compound; symmetry; case; functional; remark; result
SrLa2Ag; P4mm; (110) surface, 8.0 Å slab; r2SCAN; -; surface energy 0.61 J/m2
CrAu8Ag2; P-1; (001) surface, 22.7 Å slab; PBEsol; not the ground state; work function 4.93 eV
Ba2ScZrO6; Fm-3m; neutral Zr self-interstitial (Zr_i), pure-element reservoirs, 30-atom supercell; PBEsol; -; formation energy -4.24 eV
La6MoO12; R-3; P substitutional on O (P_O) (next to 4 La), substitution level 1/24; HSE06; doubtful: two programs disagree under PBEsol; largest spin moment on one atom 0.579 μB